First-principles data

single oxygen vacancy near the interface between (100)-oriented orthorhombic Hf0.5Zr0.5O2 and the amorphous SiO2 beneath it, 3.3 Å into the amorphous SiO2 from interface 2, at a site bonded to 2 Si; HISS (remark: one site in one model; a metastable level in HSE06; the same calculation in HSE06 missed its lab check); transition level above valence band of orthorhombic Hf0.5Zr0.5O2 (+2/+1) 2.84 eV; transition level above valence band of orthorhombic Hf0.5Zr0.5O2 (+1/0) 1.40 eV